| Crystal | Space group | Case | Method | Cleavage energy [J m-2] |
|---|---|---|---|---|
| HfSeS | P3m1 | 2D sheet, 2 layers | PET-OMAD-S+D3(BJ) (machine-learned potential) | 0.69 |